DFT results

With r²SCAN+rVV10, we obtain for Ge2TeS (P21/m) a shear modulus of 16 GPa and a Young modulus of 40 GPa.

With r²SCAN, we obtain for V3Cr3Si2 (R32) a shear modulus of 151 GPa and a Young modulus of 375 GPa.

Experimentally, MgF2 (P42/mnm) has a shear modulus of 54.7 GPa. Experimentally, MgF2 (tetragonal, P42/mnm) has a Young's modulus of 138.5 GPa. Calculations on MgF2 (Pbcn) with r²SCAN yield a shear modulus of 53 GPa and a Young modulus of 136 GPa.

With r²SCAN+D4, we obtain for Ti5Ir (Cmmm) a shear modulus of 53 GPa and a Young modulus of 140 GPa.